Computed values

| compound | theory | result |
|---|---|---|
| PbZr0.25Ti0.75O3/CaSnO3 on Ba0.5Pb0.5TiO3(001) | a dielectric-dependent hybrid + SOC | valence-band offset (first layer minus the second layer) 1.77 eV; calculated E_g(first layer) 2.49 eV; calculated E_g(second layer) 4.94 eV |
| Fe(110) in contact with Hf-terminated SrHfO₃(101) | r²SCAN+rVV10 | interface spacing 2.10 angstrom |